First-principles data

| Crystal | Case | Theory | Remark | Result |
|---|---|---|---|---|
| the reaction HMe-amd* → Me-amd* + H* on Co/Si-terminated CoSi(100) | HMe-amd: N,N'-dimethylacetamidine, Me-amd: N,N'-dimethylacetamidinate | rev-vdW-DF2 | this method missed its lab check | activation energy from the adsorbed reactant 0.63 eV; ETS relative to the gas-phase reactant -1.28 eV |
| the reaction CH3CH* → CH3* + CH* on Al-terminated Al3Ti(110) | - | optB88-vdW//rev-vdW-DF2 | the same calculation in rev-vdW-DF2 missed its lab check | activation energy from the adsorbed reactant 1.32 eV |
| the reaction CH3C(CH)OH* → CH3C(C)OH* + H* on Rh(211) | - | r²SCAN+rVV10//rev-vdW-DF2 | the same calculation in rev-vdW-DF2 missed its lab check; the slab's lower magnetic state isn't used | activation energy from the adsorbed reactant 0.46 eV |
| the reaction SiBrI2* → SiI2* + Br* on Si-terminated tetragonal MoSi2(112) | - | optB88-vdW//rev-vdW-DF2 | the same calculation in rev-vdW-DF2 missed its lab check; the surface itself rearranges | activation energy from the adsorbed reactant 0.49 eV |